DFT results

crystal, space group, case, theory, remark, result
reaction Ni(EtCp)2* → Ni(cyclo[C(CHCH3)CHCHCHCH])(EtCp)* + H* on Ni/Si-terminated NiSi(111) precovered with 3.9 I per nm², -, 1.54 nm² cell, harmonic transition-state theory on rev-vdW-DF2, "this method missed its lab check on clean surfaces' barriers; the layer rearranges into a higher form than its reference, and a lower one may exist; may be too fast, as any rise to the separated fragments isn't counted", log10 of the forward rate coefficient in s⁻¹ at 200 °C 4.3; log10 of the forward rate coefficient in s⁻¹ at 300 °C 5.9; log10 of the forward rate coefficient in s⁻¹ at 400 °C 7.0
HfZrO4, Pc, "C on O's site next to Si on Hf's site, polar orthorhombic phase, Hf and Zr in alternate (001) planes, charge +1, spin 1/2, on the O site with 2 Hf and 1 Zr at a mean 2.11 Å, about C1 symmetry, nucleus: O with 2 Zr at 2.02 to 2.16 Å and 1 Hf at 2.08 Å, 2.78 Å from the atom with the most spin", PBEsol on HSE06 geometries, -, isotropic hyperfine interaction with the oxygen-17 nucleus -8.18 MHz; anisotropic part b of the ¹⁷O hyperfine interaction (A∥ = a_iso + 2b) -4.09 MHz; C_Q(¹⁷O) 1.28 MHz; atomic spin population (Voronoi partitioning) 0.028 electrons
MgO(100) surface without adsorbates, -, "one impact of a neutral 15 eV Ar atom, incident along the normal, aimed at a point 0.1 Å from the middle of the widest gap between the top atoms, on a line that passes 1.40 Å from O at the top and 1.45 Å from Mg at the top, slab at 0 K, depths below the host's highest atom, negative above it", r2SCAN molecular dynamics, "the total energy wasn't well conserved; one trajectory, not a mean", E_k(projectile) at t = 1.3 fs 15.05 eV; E_k(projectile) at t = 8.9 fs 15.06 eV; E_k(projectile) at t = 16.6 fs 14.82 eV; E_k(projectile) at t = 24.4 fs 13.18 eV; E_k(projectile) at t = 33.3 fs 6.75 eV; E_k(projectile) at t = 35.6 fs 4.79 eV
Re, No. 194, "freestanding NW (wire axis ∥ [10-10], D = 0.48 nm), 6 atoms per repeat", PBEsol + non-self-consistent spin-orbit coupling on rescaled r2SCAN geometries, functionals differ widely on its moments, "g(E_F), electronic density of states per atom at the Fermi level 1.13 states/(eV atom)"
free-standing (10-10) film of 4 cation layers cut from hexagonal (P-3m1) La2O3, -, "indexed on a 3.9 × 3.9 × 6.1 Å cell, 2×1 cell, with 2 H2O taken up on each face per 48 Å² cell", one-shot HSE06 on r2SCAN+rVV10 orbitals and geometries, not checked against measurements; sensitive to the arrangement of H; the k-mesh can miss a band edge, E_EA from the bulk CB edge on the high-vacuum-level side of the film 0.86 eV; bulk-referenced electron affinity (lower-vacuum-level side) 0.63 eV
"amorphous Si40O70 (SiOₓ, x = 1.75)", -, "reaction Si-O + HBr → Si-Br + H-O of one molecule with one Si-O bond, at one 1.64 Å bond picked for a low product, with the attacked Si bonded to 4 O, and the leaving O to 2 Si at an angle of 128° to the bond", transition-state theory on r2SCAN+rVV10, not checked against measurements; the glass is a bond-switching model; other bonds change too; a higher saddle may lie on the way; no tunnelling or back reaction, "log10 prefactor (s⁻¹, incl. ZPE term, 900 °C) 12.2"
amorphous Zr2Al2O7, -, "one Ar atom, at one cell's lowest site, centred 1.58 Å from the nearest atom of the undisturbed glass, closest contact Ar to O 2.54 Å", rev-vdW-DF2 on r2SCAN+rVV10 geometries, not checked against measurements; a learned potential made the glass; bonds of the glass change, E(host + dissolved gas) − E(host) − E(free gas) 2.49 eV
bare β-Ga2O3(010), -, "etch step CF3I(g) → CF3 (on 1 O) + I (on 2 Ga), with the surface's Ga-O formed, and Ga-O and Ga-O parted (CF3I breaking its C-I bond), 1.37 nm² cell", r2SCAN+rVV10, "the surface is metastable, as it has a lower form", barrier ZPE correction (referenced to the adsorbed initial state) -0.01 eV; zero-point correction to the barrier measured from the separated reactants 0.00 eV; zero-point energy term in the adsorption energy of the pre-reaction complex 0.01 eV; zero-point energy correction to the reaction energy relative to the separated reactants 0.06 eV
gas-phase formation of SiH(NH2)3 and CH4 from SiH(CH3)(NH2)2 and NH3 by protonolysis, -, -, ωB97X-D3(BJ), -, "ΔS‡(298 K, 1 bar) relative to separated reactants on the singlet surface -173.0 J/(mol K); ZPE contribution to ΔH‡ relative to the separated reactants on the singlet surface 1.4 kJ mol⁻¹"
CoCp2 adsorbed on bare Rh(111), -, "coverage 1.01 per nm², intact", r2SCAN+rVV10, "partly dissociated, with a bond stretched by over 18%", "adsorbate charge state from Bader charge analysis (net charge, electron gain negative) -0.13 e; size of the Hirshfeld-partitioned spin moment on the adsorbed species 1.73 Bohr magnetons"
RuTi, No. 221, "Mg dissolved, rich limits set by the pure elements or spontaneous vacancies, ignoring other compounds", PBEsol on r2SCAN geometries, the same calculation in r2SCAN missed its lab check; may not be converged with the cell's size; this route is in doubt, "equilibrium activation energy Q for diffusion via Ti vacancies in the Ru-rich limit, measured from its lowest-energy site 5.15 eV; equilibrium activation energy for diffusion by the Ti vacancy mechanism, relative to its most stable site (Ti-rich limit) 6.99 eV"
β-Si3N4, P63/m, "Tc on Si's site, charge 0, spin 1/2, about Cs symmetry, nucleus: Tc with 4 N at 1.87 to 2.02 Å, part of the defect and with the most spin", HSE06, not checked against measurements, ⁹⁹Tc quadrupole coupling χ = eQV_zz/h 34.6 MHz; nuclear quadrupole coupling asymmetry η 0.04
"aqueous conversion of [Ru(C2HO4)(H2O)5]⁺ (octahedral, singlet, ligand bound by 1 carboxyl O, protonated at carboxyl O) to [Ru(C2HO4)(H2O)4]⁺ (octahedral, singlet, ligand bound by 2 carboxyl O, protonated at carboxyl O)", -, "balanced by liquid water; ligand, in any protonation state: oxalate", PBE0-D3(BJ)/SMD//B3LYP-D4 with no outer waters, not checked against measurements, Gibbs energy change under standard-state conditions at 25 °C 3.7 kJ mol⁻¹
TaSi2, No. 180, "one C atom captured by the Ta monovacancy, C next to 4 Si, including the vacancy's formation, C taken from CH4 with release of H2, removed Ta referred to the pure element", RPBE on rescaled r2SCAN geometries, not checked against measurements, solution energy E_sol excluding zero-point energy 6.79 eV; dissolution energy with r2SCAN zero-point correction 6.25 eV
Au on Si's site near the interface of pseudomorphic Si0.75Ge0.25 on Si(001), -, "2.1 Å into the Si0.75Ge0.25 from interface 1, at a site bonded to 4 Si", TASK, one site in one model; shallow levels aren't counted, energetically favoured charge state with E_F at the top of the Si0.75Ge0.25 valence band 0.00 e; lowest-energy charge state with the Fermi level at the Si0.75Ge0.25 CBM -1 e
amorphous SiO2 with 1.4 free OH per nm², -, "reaction Si(CH3COO)2* + CH3COOH(g) → Si(CH3COO)3* + H* (on O) at a top Si atom (originally bonded to 4 O), 1.45 nm² cell", HSE06-D3(BJ)//r2SCAN+rVV10, "not checked against measurements; a state may be metastable; another Si also takes a fifth neighbour, which the equation doesn't show; one patch of a glass that a learned potential made; the site is in a strained three-membered ring; the surface is metastable, as it has a lower form", reaction energy ΔE for taking up the ligand -0.85 eV
reaction Si2H6* → 2 SiH3* on Si-terminated PtSi(011) (axes b < a < c) precovered with 3.8 CH3 per nm², -, 1.58 nm² cell, RPBE//rev-vdW-DF2, not checked against measurements, "reaction energy relative to isolated adsorbed species, without coadsorbate interactions -1.27 eV"
"threefold-coordinated Si atom bonded to two Si and one O, close to the HfSiO4/Si(001) interface", -, "0.6 Å into the Si from interface 2, the lower (001) face of Si against HfSiO4, total charge 0, reaction: Si-H + HF → Si-F + H2", HSE06, one path at one site in one model; an end point may not be fully relaxed; not checked against measurements, energy of the final state with respect to the neutral passivated site alone and a free HF molecule -0.80 eV; E(separated products) − E(separated reactants) -1.05 eV
amorphous InGaZnO4, -, "O atom (bonded to 3 In and 1 Zn; 3.35 Å from the defect) at an O vacancy (charge +2; the missing O was bonded to 2 In and 2 Ga; nearest metals In at 2.2 Å, Ga at 2.3 Å, Ga at 2.4 Å, In at 2.7 Å and Ga at 3.3 Å)", LAK on r2SCAN geometries, such values missed their lab check; a learned potential made the glass, ¹⁷O C_Q -1.38 MHz
reaction Ru(dmbd)(CO)3* → Ru(CH3C(CH2)C(CH2)CH2)(CO)3* + H* on Al-terminated RuAl(100) precovered with 14.9 Al per nm², -, "1.61 nm² cell, dmbd: 2,3-dimethylbutadiene", r2SCAN+rVV10//rev-vdW-DF2, "the same calculation in rev-vdW-DF2 missed its lab check on clean surfaces' barriers; the surface itself rearranges; an adsorbed state may be short-lived; the barrier may be far too high, as the path may not begin at the reactant's lowest pose; the layer is metastable; DFT didn't follow the whole path", activation barrier relative to the adsorbed reactant 1.49 eV
interstitial H in a stack of monoclinic HfO2(010) between Mo(110) electrodes, -, "7.6 Å from the electrode's outer plane at interface 1, in the monoclinic HfO2, 9.4×10¹³ per cm²", LAK, one site in one model; only one void was searched; not checked against measurements, "defect formation energy at the electrode Fermi level, referenced to H2 molecules 1.34 eV"
hydroxyl-terminated α-Al2O3(0001) (15.3 μ-OH/nm²), -, "band of the Mo-O stretch of O bonded to two Al and Mo (mixed with the Al-O stretch of OH bonded to two Al; Al-O stretch of O bonded to two Al and Mo; one mode per cell) at the reacting site after the step O-H* + MoOCl4 → O-MoOCl3* + HCl, 1.4 nm² cell", rev-vdW-DF2, "not checked against measurements; the product may have lower forms; less sure, as it couples to atoms that were held", out-of-plane IR intensity per cell 100 km/mol
dissociation SiH3CH3* → SiH2CH3* + H* on the mixed Ru/Si-terminated RuSi(110) surface (CsCl structure) precovered with 2.1 tmm per nm², -, "0.97 nm² cell, tmm: trimethylenemethane", RPBE//rev-vdW-DF2, -, "transition-state energy relative to the separately adsorbed products 0.72 eV; apparent activation energy relative to the gas-phase reactant -0.01 eV; change in apparent activation energy relative to the clean surface, both measured from the gas phase 0.47 eV"
iodine-assisted abstraction HCOOH* + I* → HCOO* + HI* on Mo(321) precovered with 5.4 I per nm², -, 1.11 nm² cell, r2SCAN+rVV10//rev-vdW-DF2, "the same calculation in rev-vdW-DF2 missed its lab check on clean surfaces' barriers; the layer rearranges into a higher form than its reference, and a lower one may exist; the path's real top is probably higher; only an estimate, as no saddle converged", reaction barrier referenced to the separately adsorbed reactants 0.96 eV; transition-state energy relative to the separately adsorbed products 0.36 eV